Formula  Functional  Remark  Result
melt-quenched amorphous 38.7Si3N4–61.3AlN (mol%)  r2SCAN+rVV10  a learned potential made the glass  harmonic heat capacity (500 K) 0.969 J/(g K); harmonic heat capacity (600 K) 1.04 J/(g K)
amorphous Sb55Sn7Se38  r2SCAN+rVV10  a learned potential made the glass  harmonic heat capacity (100 K) 0.190 J/(g K); harmonic heat capacity (150 K) 0.213 J/(g K); harmonic heat capacity (200 K) 0.223 J/(g K); harmonic heat capacity (250 K) 0.228 J/(g K); harmonic heat capacity (300 K) 0.230 J/(g K); harmonic heat capacity (400 K) 0.233 J/(g K)
a-Co67B12Fe11Y10  DFT-r2SCAN  a learned potential made the glass  harmonic heat capacity (100 K) 0.235 J/(g K); harmonic heat capacity (150 K) 0.314 J/(g K); harmonic heat capacity (200 K) 0.358 J/(g K); harmonic heat capacity (250 K) 0.384 J/(g K); harmonic heat capacity (300 K) 0.400 J/(g K); harmonic heat capacity (400 K) 0.418 J/(g K)
melt-quenched amorphous 59.6ZnO–24.2In2O3–16.1SnO2 (mol%)  r2SCAN+rVV10  a learned potential made the glass  harmonic heat capacity (100 K) 0.190 J/(g K); harmonic heat capacity (150 K) 0.272 J/(g K); harmonic heat capacity (200 K) 0.334 J/(g K); harmonic heat capacity (250 K) 0.378 J/(g K); harmonic heat capacity (300 K) 0.410 J/(g K); harmonic heat capacity (400 K) 0.449 J/(g K)
melt-quenched amorphous C89Si11 (3.146 g/cm3)  r2SCAN+rVV10  a learned potential made the glass  harmonic heat capacity (500 K) 1.15 J/(g K); harmonic heat capacity (600 K) 1.30 J/(g K)
melt-quenched amorphous Si26As14Te48S12  r2SCAN+rVV10  a learned potential made the glass  harmonic heat capacity (500 K) 0.290 J/(g K); harmonic heat capacity (600 K) 0.293 J/(g K)
a-Ni65Ta30B5  DFT-r2SCAN  a learned potential made the glass; some cells are partly ordered  harmonic heat capacity (100 K) 0.157 J/(g K); harmonic heat capacity (150 K) 0.202 J/(g K); harmonic heat capacity (200 K) 0.226 J/(g K); harmonic heat capacity (250 K) 0.239 J/(g K); harmonic heat capacity (300 K) 0.247 J/(g K); harmonic heat capacity (400 K) 0.255 J/(g K)
melt-quenched amorphous Si60H27C13 (1.908 g/cm3)  r2SCAN+rVV10  a learned potential made the glass; the alloy has partly unmixed  harmonic heat capacity (500 K) 1.03 J/(g K); harmonic heat capacity (600 K) 1.08 J/(g K)